Computed values

potassium tetrafluoromanganate(II) (K<sub>2</sub>MnF<sub>4</sub>) (I4/mmm) by hybrid DFT (HSE06) → electronic part of the relative permittivity (ε<sub>el</sub>) 2.02, refr. index 1.42, optical birefringence 0.007, electronic zero-frequency reflectivity R(0) 0.030, high-frequency polarizability α<sub>∞</sub> 6.97 Å³ per formula unit; vs experiment: size of the birefringence 0.0042 (at 632.8 nm, 300 K)
Cs2NaCrF6 (R-3m) by r2SCAN+U and HSE06 → electronic part of the relative permittivity (ε<sub>el</sub>) 2.25, lattice contribution to the permittivity ε<sub>latt</sub> 3.84, refr. index 1.50, optical birefringence 0.005, electronic zero-frequency reflectivity R(0) 0.040, high-frequency polarizability α<sub>∞</sub> 11.9 Å³ per formula unit
orthorhombic thulium manganite by r2SCAN+U and HSE06 → electronic part of the relative permittivity (ε<sub>el</sub>) 4.89, lattice contribution to the permittivity ε<sub>latt</sub> 12.4, refr. index 2.21, optical birefringence 0.085, electronic zero-frequency reflectivity R(0) 0.142, high-frequency polarizability α<sub>∞</sub> 7.42 Å³ per formula unit
rutile (titanium dioxide) by hybrid DFT (HSE06) → electronic part of the relative permittivity (ε<sub>el</sub>) 6.04, refr. index 2.46, optical birefringence 0.207, electronic zero-frequency reflectivity R(0) 0.178, high-frequency polarizability α<sub>∞</sub> 4.67 Å³ per formula unit; vs experiment: electronic permittivity 7 (rutile), refractive index 2.76 (rutile, powder), size of the birefringence 0.287 (rutile, at 589 nm)
magnesium sulfide (MgS) (R3m) by DFT (r2SCAN) → electronic part of the relative permittivity (ε<sub>el</sub>) 3.76, lattice contribution to the permittivity ε<sub>latt</sub> 2.52, refr. index 1.94, optical birefringence 0.011, electronic zero-frequency reflectivity R(0) 0.102, high-frequency polarizability α<sub>∞</sub> 5.19 Å³ per formula unit; vs experiment: MgS (B1, Fm-3m): refractive index 2.271 (at 589 nm); MgS (rock-salt, Fm-3m): electronic permittivity 5.11
AlTaVO<sub>6</sub> (P4<sub>2</sub>nm) by hybrid DFT (HSE06) → electronic part of the relative permittivity (ε<sub>el</sub>) 5.12, refr. index 2.26, optical birefringence 0.076, electronic zero-frequency reflectivity R(0) 0.150, high-frequency polarizability α<sub>∞</sub> 12.6 Å³ per formula unit
ZnInGaSe2S2 (P1) by DFT (r2SCAN) → electronic part of the relative permittivity (ε<sub>el</sub>) 6.03, lattice contribution to the permittivity ε<sub>latt</sub> 3.37, refr. index 2.45, optical birefringence 0.034, electronic zero-frequency reflectivity R(0) 0.177, high-frequency polarizability α<sub>∞</sub> 25.6 Å³ per formula unit
Cu<sub>2</sub>MnGeTe<sub>4</sub> (I-42m) by hybrid DFT (HSE06) → electronic part of the relative permittivity (ε<sub>el</sub>) 10.3, refr. index 3.21, optical birefringence 0.186, electronic zero-frequency reflectivity R(0) 0.275, high-frequency polarizability α<sub>∞</sub> 39.6 Å³ per formula unit
2H-barium cobaltite by PBEsol+U → electronic part of the relative permittivity (ε<sub>el</sub>) 7.03, refr. index 2.65, optical birefringence 0.936, electronic zero-frequency reflectivity R(0) 0.205, high-frequency polarizability α<sub>∞</sub> 10.2 Å³ per formula unit, highest infrared-active longitudinal optical mode frequency 670 cm⁻¹
barium metasilicate (BaSiO<sub>3</sub>) (R-3m) by hybrid DFT (HSE06) → electronic part of the relative permittivity (ε<sub>el</sub>) 3.57, refr. index 1.89, optical birefringence 0.014, electronic zero-frequency reflectivity R(0) 0.095, high-frequency polarizability α<sub>∞</sub> 6.52 Å³ per formula unit; vs experiment: BaSiO3 (P212121): refractive index 1.67
HgCrO4 (Cmcm) by DFT (r2SCAN) → electronic part of the relative permittivity (ε<sub>el</sub>) 4.66, lattice contribution to the permittivity ε<sub>latt</sub> 5.71, refr. index 2.16, optical birefringence 0.200, electronic zero-frequency reflectivity R(0) 0.135, high-frequency polarizability α<sub>∞</sub> 11.8 Å³ per formula unit
rhombohedral neodymium oxyfluoride by DFT (r2SCAN) → electronic part of the relative permittivity (ε<sub>el</sub>) 3.37, lattice contribution to the permittivity ε<sub>latt</sub> 9.05, refr. index 1.84, optical birefringence 0.074, electronic zero-frequency reflectivity R(0) 0.087, high-frequency polarizability α<sub>∞</sub> 4.73 Å³ per formula unit; vs experiment: NdOF (phase not stated): refractive index 1.82 (at 589 nm)
SrBi<sub>3</sub>Fe<sub>3</sub>TiO<sub>12</sub> (R3) by hybrid DFT (HSE06) → electronic part of the relative permittivity (ε<sub>el</sub>) 5.84, refr. index 2.42, optical birefringence 0.128, electronic zero-frequency reflectivity R(0) 0.172, high-frequency polarizability α<sub>∞</sub> 36.6 Å³ per formula unit
BaAg<sub>2</sub>GeTeSe<sub>3</sub> (P1) by hybrid DFT (HSE06) → electronic part of the relative permittivity (ε<sub>el</sub>) 7.12, refr. index 2.67, optical birefringence 0.257, electronic zero-frequency reflectivity R(0) 0.207, high-frequency polarizability α<sub>∞</sub> 35.5 Å³ per formula unit
MgZn<sub>2</sub>As<sub>2</sub> (P-3m1) by hybrid DFT (HSE06) → electronic part of the relative permittivity (ε<sub>el</sub>) 12.1, refr. index 3.48, optical birefringence 0.001, electronic zero-frequency reflectivity R(0) 0.306, high-frequency polarizability α<sub>∞</sub> 17.9 Å³ per formula unit
CrSnS<sub>3</sub> (R-3) by r2SCAN+rVV10 and HSE06 → electronic part of the relative permittivity (ε<sub>el</sub>) 8.48, lattice contribution to the permittivity ε<sub>latt</sub> 6.94, refr. index 2.91, optical birefringence 0.385, electronic zero-frequency reflectivity R(0) 0.239, high-frequency polarizability α<sub>∞</sub> 17.8 Å³ per formula unit
CoAuS<sub>2</sub> (R-3m) by DFT (r2SCAN) → electronic part of the relative permittivity (ε<sub>el</sub>) 13.6, lattice contribution to the permittivity ε<sub>latt</sub> 0.14, refr. index 3.69, optical birefringence 0.053, electronic zero-frequency reflectivity R(0) 0.329, high-frequency polarizability α<sub>∞</sub> 13.0 Å³ per formula unit
Al<sub>3</sub>AsSe<sub>3</sub> (Cm) by hybrid DFT (HSE06) → electronic part of the relative permittivity (ε<sub>el</sub>) 6.03, refr. index 2.46, optical birefringence 0.029, electronic zero-frequency reflectivity R(0) 0.177, high-frequency polarizability α<sub>∞</sub> 25.3 Å³ per formula unit
iron trialuminide (FeAl<sub>3</sub>) (P4<sub>2</sub>/mnm) by DFT (r2SCAN) → electronic part of the relative permittivity (ε<sub>el</sub>) 21.2, lattice contribution to the permittivity ε<sub>latt</sub> 19.1, refr. index 4.61, optical birefringence 0.163, electronic zero-frequency reflectivity R(0) 0.414, high-frequency polarizability α<sub>∞</sub> 12.7 Å³ per formula unit
Hg3AsSe4I (P63mc) by hybrid DFT (HSE06) → electronic part of the relative permittivity (ε<sub>el</sub>) 7.71, refr. index 2.78, optical birefringence 0.501, electronic zero-frequency reflectivity R(0) 0.221, high-frequency polarizability α<sub>∞</sub> 42.8 Å³ per formula unit
Mg<sub>15</sub>ZnO<sub>16</sub> (P4/mmm) by hybrid DFT (HSE06) → electronic part of the relative permittivity (ε<sub>el</sub>) 3.05, refr. index 1.75, optical birefringence 0.000, electronic zero-frequency reflectivity R(0) 0.074, high-frequency polarizability α<sub>∞</sub> 28.9 Å³ per formula unit
AgHgAsS<sub>3</sub> (Cc) by DFT (r2SCAN) → electronic part of the relative permittivity (ε<sub>el</sub>) 8.17, lattice contribution to the permittivity ε<sub>latt</sub> 12.7, refr. index 2.86, optical birefringence 0.262, electronic zero-frequency reflectivity R(0) 0.232, high-frequency polarizability α<sub>∞</sub> 22.9 Å³ per formula unit
NdBi<sub>2</sub>O<sub>4</sub>I (P4/mmm) by DFT (r2SCAN) → electronic part of the relative permittivity (ε<sub>el</sub>) 6.05, lattice contribution to the permittivity ε<sub>latt</sub> 24.1, refr. index 2.46, optical birefringence 0.223, electronic zero-frequency reflectivity R(0) 0.178, high-frequency polarizability α<sub>∞</sub> 23.1 Å³ per formula unit
Sc<sub>2</sub>(SeO<sub>3</sub>)<sub>3</sub>·3H<sub>2</sub>O (R3c) by hybrid DFT (HSE06) → electronic part of the relative permittivity (ε<sub>el</sub>) 2.84, refr. index 1.69, optical birefringence 0.044, electronic zero-frequency reflectivity R(0) 0.065, high-frequency polarizability α<sub>∞</sub> 25.5 Å³ per formula unit
SrBi<sub>2</sub>O<sub>4</sub> (C2/m) by r2SCAN and r2SCAN+rVV10 → electronic part of the relative permittivity (ε<sub>el</sub>) 4.66, lattice contribution to the permittivity ε<sub>latt</sub> 10.4, refr. index 2.16, optical birefringence 0.232, electronic zero-frequency reflectivity R(0) 0.134, high-frequency polarizability α<sub>∞</sub> 16.3 Å³ per formula unit
ZrS2 (R-3m) by r2SCAN and r2SCAN+rVV10 → electronic part of the relative permittivity (ε<sub>el</sub>) 7.78, lattice contribution to the permittivity ε<sub>latt</sub> 22.4, refr. index 2.79, optical birefringence 0.899, electronic zero-frequency reflectivity R(0) 0.223, high-frequency polarizability α<sub>∞</sub> 11.6 Å³ per formula unit; vs experiment: ZrS2 (P-3m1): electronic permittivity 9.23 (in the basal plane, infrared reflectivity), refractive index 1.74 (at 589 nm, least principal value)
LiFeP2O7 (P21) by r2SCAN+U and HSE06 → electronic part of the relative permittivity (ε<sub>el</sub>) 2.89, lattice contribution to the permittivity ε<sub>latt</sub> 4.75, refr. index 1.70, optical birefringence 0.062, electronic zero-frequency reflectivity R(0) 0.067, high-frequency polarizability α<sub>∞</sub> 11.9 Å³ per formula unit
BiMnIn<sub>2</sub>S<sub>6</sub> (P2<sub>1</sub>/m) by r2SCAN+rVV10 and PBEsol+U → electronic part of the relative permittivity (ε<sub>el</sub>) 10.5, lattice contribution to the permittivity ε<sub>latt</sub> 13.9, refr. index 3.24, optical birefringence 0.422, electronic zero-frequency reflectivity R(0) 0.280, high-frequency polarizability α<sub>∞</sub> 44.1 Å³ per formula unit
triplite-type Co2(PO4)F (C2/c) by r2SCAN+U and HSE06 (remark: has imaginary modes) → electronic part of the relative permittivity (ε<sub>el</sub>) 2.98, refr. index 1.73, optical birefringence 0.020, electronic zero-frequency reflectivity R(0) 0.071, high-frequency polarizability α<sub>∞</sub> 8.47 Å³ per formula unit, highest infrared-active longitudinal optical mode frequency 1150 cm⁻¹
Sr2CoTiO6 (Fm-3m) by r2SCAN+U and HSE06 → electronic part of the relative permittivity (ε<sub>el</sub>) 6.82, lattice contribution to the permittivity ε<sub>latt</sub> 50.8, refr. index 2.61, optical birefringence 0.000, electronic zero-frequency reflectivity R(0) 0.199, high-frequency polarizability α<sub>∞</sub> 17.7 Å³ per formula unit
SrBi<sub>5</sub>O<sub>9</sub> (P1) by r2SCAN+rVV10 and HSE06 → electronic part of the relative permittivity (ε<sub>el</sub>) 5.68, refr. index 2.38, optical birefringence 0.374, electronic zero-frequency reflectivity R(0) 0.167, high-frequency polarizability α<sub>∞</sub> 37.0 Å³ per formula unit, highest infrared-active longitudinal optical mode frequency 673 cm⁻¹
Fe(TeO<sub>3</sub>)F (P2<sub>1</sub>/c) by hybrid DFT (HSE06) → electronic part of the relative permittivity (ε<sub>el</sub>) 4.17, refr. index 2.04, optical birefringence 0.181, electronic zero-frequency reflectivity R(0) 0.117, high-frequency polarizability α<sub>∞</sub> 9.90 Å³ per formula unit